DFT-PBEsol run on single-layer α-In2Se3, at -2% biaxial strain, in a form with sixfold metals and the middle anion off-centre, on the polar form's lattice (remark: not checked against measurements) finished: relative energy (polar phase set to zero) = -51.16 meV per 5-atom cell
DFT-r2SCAN run on amorphous Ga-Zn oxide (Ga:Zn = 2:1), H atom (of a hydroxyl; nearest O at 0.984 and 1.72 Å; its O has Ga at 1.91 Å (which has 5 O), Zn at 1.93 Å (4 O)) at interstitial H (charge +1; as a hydroxyl; nearest metals Ga at 2.4 Å, Ga at 2.5 Å, Zn at 2.5 Å, Ga at 2.6 Å and Ga at 3.4 Å) (remark: such values missed their lab check, which had only other elements; a learned potential made the glass; includes a lasting rearrangement of the glass) finished: NQCC C_Q for ²H = 0.229 MHz, asymmetry parameter η of the electric field gradient tensor = 0.04
r2SCAN ΔSCF run on cubic Y2O3 (Ia-3), Ge on Y's site next to a vacancy of O, charge +1, on the Y site with 6 O at 2.25 to 2.33 Å, atom: Ge with 3 O at 1.92 to 1.96 Å, part of the defect (remark: such values missed their lab check) finished: Ge 2p BE shift referenced to the germanium-on-yttrium defect with charge +1 = -1.34 eV, initial-state Ge 2p binding-energy shift with respect to the Ge_Y defect with charge +1 = -0.98 eV, final-state component of the Ge 2p CLS (vs. Ge_Y with q = +1) = -0.36 eV
r2SCAN-D4//ωB97X-D3(BJ) run on gas-phase silylation reaction MoOCl3 + Si2Cl6 → MoO(SiCl3)Cl2 + SiCl4 (remark: not checked against measurements) finished: molar reaction enthalpy Δ_rH at T = 298 K = -21.3 kJ mol⁻¹
r2SCAN+rVV10 run on Pca2₁ ZrO2 with Si on 3.12% and Ti on 3.12% of the cation sites, σ = 0, one Zr30SiTiO64 SQS supercell, coherent polarization reversal with polar/spacer layer exchange (remark: the polar phase is strongly distorted) finished: volume per cation site (TS) = 33.84 Å3, theoretical electronic band gap (at the transition state) = 3.70 eV
DFT-PBEsol run on wurtzite BeO, Cd_{Be}-V_{Be} pair, ground-state configuration along the migration path (remark: a rival form or path lies close; not checked against measurements) finished: lowest eigenvalue of the elastic dipole tensor in charge state -2, with the Fermi level at the VBM (positive for lattice expansion) = 14.8 eV, middle eigenvalue of the elastic dipole tensor, charge state -2, E_F at the valence band maximum (positive for lattice expansion) = 30.6 eV, maximum eigenvalue of the elastic dipole tensor P_ij for q = -2 and E_F = E_VBM (positive = expansive) = 32.8 eV
DFT-r2SCAN run on interstitial carbon near the interface between nitrided SiO2 and 4H-SiC(11-20), 0.9 Å into the 4H-SiC from interface 2, bonded to 1 O at charge +2, bonded to 1 N + 3 Si at charge -2 (remark: one site in one model; includes a wider rearrangement of the stack; the same calculation in HSE06 missed its lab check) finished: thermodynamic transition level ε(-1/-2) relative to the 4H-SiC valence band maximum = 2.60 eV
G0W0@ωB97X-D3(BJ)//ωB97X-D3(BJ) run on gaseous Sn(SH)3, name: tris(sulfanyl)tin (remark: not checked against measurements) finished: E_B of occupied level 7 (numbered from the HOMO, degenerate levels grouped) = 11.5 eV, E_B of occupied level 8 (numbered from the HOMO, degenerate levels grouped) = 13.3 eV, E_B of occupied level 9 (numbered from the HOMO, degenerate levels grouped) = 13.6 eV, E_B of occupied level 10 (numbered from the HOMO, degenerate levels grouped) = 14.2 eV, E_B of occupied level 11 (numbered from the HOMO, degenerate levels grouped) = 15.7 eV, E_B of occupied level 12 (numbered from the HOMO, degenerate levels grouped) = 16.0 eV
harmonic transition-state theory on rev-vdW-DF2 run on loss of chlorine from Al(CH3CH(CH2)CH3)3Cl* to form Al(CH3CH(CH2)CH3)3* and Cl* on aluminum-terminated Ni2Al3(10-11) (remark: this method missed its lab check on barriers; no saddle was found on the path) finished: log₁₀ of the forward rate constant k_f (s⁻¹) at 200 °C = 10.0, log₁₀ of the forward rate constant k_f (s⁻¹) at 300 °C = 10.8, log₁₀ of the forward rate constant k_f (s⁻¹) at 400 °C = 11.4, lg(k_rev/s⁻¹) at 300 °C, site-normalised, unit coverages = 8.8
LAK on r2SCAN geometries run on amorphous In-Ga oxide (In:Ga = 2:1), In atom (bonded to 5 O; 2.72 Å from the defect) at an O vacancy with one H 2.8 Å away (charge -1; as H on metal; the missing O was bonded to 2 In and 2 Ga; the metals nearest to the vacant site are In at 1.8 Å, Ga at 1.9 Å, In at 2.2 Å, Ga at 2.5 Å and Ga at 3.6 Å) (remark: such values missed their lab check, which had only other elements; a learned potential made the glass; metals trap two of the electrons, and in HSE06 such forms are almost never as stable as charge +1; includes a lasting rearrangement of the glass) finished: ¹¹⁵In quadrupole coupling C_Q (eQV_zz/h) = 283 MHz
r2SCAN+rVV10 run on bare Si(111), with adatoms and rest atoms (2×2), etch step SOCl2(g) → Cl (on 1 Si) + SOCl (on 1 Si) (SOCl2 breaking its S-Cl bond), 1.54 nm² cell (remark: not checked against measurements) finished: adsorption energy of the unreacted molecule (negative = exothermic) = -0.59 eV, energy of the product relative to the separated reactants = -2.98 eV, overall reaction energy of the same dissociative step from non-interacting reactants to the most stable final state found (which may not be bonded as written) = -3.17 eV
r2SCAN ΔSCF on r2SCAN+rVV10 geometries run on chlorinated rutile TiO2(110), with 2.6 terminal Cl and 2.6 bridging Cl per nm², C atom (bonded to 3 H and C) of intact adsorbed EtOH, coverage 0.87 per nm² (remark: not checked against measurements) finished: C 1s CLS vs. C bonded to 3 H and C in gas-phase ethanol = 0.08 eV, initial-state part of the C 1s shift (relative to C bonded to 3 H and C in gaseous EtOH) = 1.41 eV, final-state (screening) part of the C 1s shift (relative to C bonded to 3 H and C in gaseous EtOH) = -1.33 eV
PBEsol + non-self-consistent spin-orbit coupling on rescaled r2SCAN geometries run on Mo3Al (Pm-3n), isolated [100] nanowire with a diameter of 0.56 nm, made, longitudinal transport at 300 K, one 8-atom Al2Mo6 unit per period (remark: not checked against measurements) finished: ballistic conductance = 3.79 G₀, area-specific ballistic conductance G_bal/A = 1.21 ×10¹⁵ S/m², ballistic G/A as a fraction of the bulk value = 2.19, fraction of bulk conductivity at the same constant scattering time = 2.82
DLPNO-CCSD(T)/CBS//B3LYP-D4 plus ωB97M-V/SMD solvation run on breaking of the Si-N bond by F⁻(aq) in silicon nitride modeled as the cluster SiF3-N(SiH3)2, 2 additional explicit water molecules, 1 M etchant, associative mechanism (remark: this method missed its lab check; the change with temperature is unreliable; ωB97M-V's Si-N barriers are far below those from measured etch rates) finished: log10(k_Eyring/s⁻¹) per bond at 80 °C with 1 mol/L etchant = 1.8
DFT-HSE06 run on In on Si's site with added H near the interface of pseudomorphic Si0.75Ge0.25 on Si(001), 3.4 Å into the Si from interface 1 (remark: one site in one model; shallow levels aren't counted) finished: thermodynamically stable charge state for all Fermi levels in the Si0.75Ge0.25 gap = 0.00 e
rev-vdW-DF2//r2SCAN+rVV10 run on clean GaP(110), etch step XeF2(g) → F (on 1 Ga) + XeF (near the surface, with no covalent bond to it) (XeF2 breaking its Xe-F bond), in-plane supercell area: 1.25 nm2 (remark: not checked against measurements) finished: adsorption energy of the unreacted molecule (negative = exothermic) = -0.62 eV, energy of the product relative to the separated reactants = -0.97 eV
r2SCAN+rVV10//rev-vdW-DF2 run on the reaction Co(acac)2* → Co(acac)* + acac* on Si-terminated CoSi2(111) precovered with 2.7 acac per nm², 1.49 nm² cell, acac: acetylacetonate (remark: the same calculation in rev-vdW-DF2 missed its lab check on clean surfaces' barriers; an adsorbed state may be short-lived; the barrier may be far too high, as the path may not begin at the reactant's lowest pose; the layer rearranges into a higher form than its reference, and a lower one may exist; the search may have missed a lower arrangement of the layer; may be bound too weakly, as this method favours another spin) finished: activation energy from the adsorbed reactant = 1.40 eV
r2SCAN+rVV10 run on unpassivated clean AlAs(110) surface, reaction N (adatom) + As (top layer) → N (top layer) + As (adatom) (incorporation of an adatom), 1.36 nm² simulation cell (remark: includes a rearrangement of the surface) finished: average N–substrate bond length for N incorporated in the top layer = 1.82 Å
DFT-r2SCAN run on diffusion of the pair of substitutional C and a vacancy on Si sites along the (114)[1-10] symmetric tilt grain boundary in C11b WSi2 (remark: not checked against measurements) finished: energy of the defect at the boundary minus that of the same defect in bulk WSi2 = -3.18 eV
DFT-r2SCAN run on ZrAl (Cmcm), N_{i}-V_{Zr} pair, in a hole beside the vacant site (remark: not checked against measurements) finished: formation energy relative to that of another arrangement of the same pair = -0.56 eV, formation energy above that of the most favorable N site, at the Zr-rich extreme where the formation energy of a native defect falls to zero = 3.36 eV, formation energy above that of the most favorable N site, at the Al-rich extreme where the formation energy of a native defect falls to zero = 2.02 eV, formation energy relative to the most stable N site, at the midpoint of the chemical potential range = 2.69 eV
ωB97M-V//ωB97X-D3(BJ) run on WCl5 + CH3CH2OH → W(CH3CH2O)Cl4 + HCl (gas-phase protonolysis) (remark: this method missed its lab check on transition metals' reaction enthalpies; strong spin-orbit coupling is left out) finished: molar reaction enthalpy Δ_rH at T = 298 K = -56.2 kJ mol⁻¹, ΔG of reaction at 100 °C and 1 bar = -51.5 kJ mol⁻¹, ΔG of reaction at 200 °C and 1 bar = -49.8 kJ mol⁻¹, ΔG of reaction at 300 °C and 1 bar = -48.2 kJ mol⁻¹, ΔG of reaction at 400 °C and 1 bar = -46.6 kJ mol⁻¹
r2SCAN+rVV10 run on amorphous InGaZnO4 with 6.9 OH/nm², reaction O-WCl4* + H2O → O-WCl3(OH)* + HCl (co-reactant's ligand exchange; following O-H* + WCl5 → O-WCl4* + HCl; the grafted W is bonded to one O and one OH of the surface), 1.16 nm² simulation cell (remark: this method missed its lab check on barriers; a higher saddle may lie on the way; a lower path may exist; one patch of a glass that a learned potential made; the barrier may be largely the molecule's release from another site; the reference surface relaxed to a lower form; the starting fragment isn't quite the equation's) finished: energy barrier measured from the adsorbed state = 1.33 eV, transition state energy with respect to the isolated reactants = 0.24 eV, E_b,rev from an intermediate state = 0.26 eV
ωB97M-V/SMD//B3LYP-D4 run on first transition state for breaking the Ge-Si bond between GeH(SiH3)2 and SiH3 (SiGe cluster model) by OH⁻ in the presence of N(CH3)4⁺ in water, 3 further explicit waters, etchant at 1 mol/L, its parts already together, direct path with no adduct; at this point: Ge-O forms, Ge-Si breaks and H transfer finished: WBI(Ge–Si_leaving) = 0.40, q_IAO(central Ge) = 0.35 e, leaving Si atom charge (IAO) = -0.14 e, WBI of the forming Ge–O bond = 0.50
DFT (LDA) run on 1L CdCl2 on 1L SnSe2 in parallel orientation with AbC BcA registry, stacking listed bottom to top, anions in uppercase, layers strained to a common in-plane lattice constant (remark: not checked against measurements) finished: E_rel (reference: AbC AbC stacking) = 4.42 meV per unit cell, vertical separation between the closest atomic planes of neighboring layers = 2.974 Å, electrostatic potential step Δφ across the slab (vacuum above minus below) = 79.5 mV, rigid-layer shear mode frequency = 14.6 cm^-1, rigid-layer breathing mode frequency = 29.1 cm^-1
DD-r2SCAN run on HfZrO4 (Pc), Mg_{Hf}-H_{i} pair, total spin moment of 0 μB in the +1 charge state and 1 μB in the 0 charge state (remark: one charge is never the lowest (negative U); from an extrapolated curve; such values missed their lab check) finished: reorganization energy in charge state +1, from the optimized geometry of charge state 0 = 3.34 eV, reorganization energy in charge state 0, from the optimized geometry of charge state +1 = 4.52 eV
r2SCAN ΔSCF on r2SCAN+rVV10 geometries run on bare (10-10)-oriented β-Si3N4 surface, Cl atom (bonded to Si of the surface) of reacted SiMe3Cl (split into C3H9Si (on N) and Cl (on Si)), coverage 0.76 × 10¹⁴ cm⁻² (remark: not checked against measurements; other products may be lower) finished: shift in chlorine 2p3/2 binding energy from that of chlorine bonded to silicon in trimethylchlorosilane (TMCS) vapor = 0.06 eV, initial-state part of the Cl 2p3/2 shift (relative to Cl bonded to Si in gaseous SiMe3Cl) = 1.23 eV, final-state (screening) part of the Cl 2p3/2 shift (relative to Cl bonded to Si in gaseous SiMe3Cl) = -1.17 eV
ωB97M-V/SMD//B3LYP-D4 run on HCl attack on an Al(OH)2(H2O)-OAl(OH)2(H2O) cluster representing Al2O3 with Al–O bond rupture in aqueous medium, route starting with metal binding of the new group, in 1 M pre-associated etchant with 3 extra explicit solvent waters (remark: this method missed its lab check; the vibrations don't confirm a saddle; the metal has fewer neighbors than in many solids, so may react far more easily than its film; the metal may hold too few waters; ωB97M-V's barriers on metals are below measured ones; forms with a further bridge, which can be much lower, were left out) finished: gas-phase ΔE_el part of the activation Gibbs energy at 25 °C = 67.2 kJ mol⁻¹, continuum solvation contribution to ΔG‡ at 25 °C = -11.5 kJ mol⁻¹, ΔH_therm contribution to ΔG‡(25 °C) = 0.0 kJ mol⁻¹, entropic contribution (−TΔS‡) to the Gibbs free energy of activation at 25 °C = -0.2 kJ mol⁻¹
DD-PBE0 run on N on O's site in amorphous Ga-Zn oxide (Ga:Zn = 1:1) (remark: a learned potential made the glass; not checked against measurements, and a related check on crystals missed; a single hole may be bound too weakly) finished: std. dev. over sites of the effective correlation energy U = 0.40 eV
PBEsol ΔSCF on r2SCAN+rVV10 geometries run on hydroxylated monoclinic ZrO2(001), with 7.5 bridging OH per nm², C atom (in C4H13HfN2O; bonded to 3 H and N; one of 4 alike) of the adsorbed product of the step O-Hf(NMe2)3* + H2O → O-Hf(NMe2)2(OH)* + HNMe2 (earlier: Hf(NMe2)4 binds at O-H and loses NMe2 as HNMe2), coverage 0.93 per nm² (remark: its lab check passed, but had no case like this; the product may have lower forms) finished: E_B(C 1s) (adsorbate-free surface E_vac = 0, calibrated to one experimental line) = 290.42 eV
harmonic transition-state theory on optB88-vdW//rev-vdW-DF2 run on the reaction AlH3(N(CH3)3)* → AlH2(N(CH3)3)* + H* on Al-terminated Al3Ta(110) precovered with 5.7 I per nm², 1.4 nm² cell (remark: the same calculation in rev-vdW-DF2 missed its lab check on clean surfaces' barriers; the layer rearranges into a higher form than its reference, and a lower one may exist; any barrier to entering the layer is left out; may be too fast, as any rise to the separated fragments isn't counted) finished: log₁₀ of the reaction probability per gas-surface collision at 300 °C, without blocking by the layer = 0.0
HISS run on monoclinic HfO2 (P2_1/c), C_{O}-La_{Hf} pair, O site type: 4 × Hf at mean 2.20 Å, spin polarization 1 μB at q = 0 and 0 μB at q = -1 (remark: this method missed its lab check) finished: (0/1-) defect level above the top of the valence band = 3.87 eV, (0/1-) defect level below the bottom of the conduction band = 2.70 eV
r2SCAN+rVV10//rev-vdW-DF2 run on SiHI2 adsorbed on Si-terminated IrSi(011) (axes b < a < c) precovered with 8.9 Cl per nm², 1.57 nm² cell (remark: the same calculation in rev-vdW-DF2 missed its lab check on clean surfaces) finished: formation energy w.r.t. HI(g) + SiH4(g) + H2(g) = -2.52 eV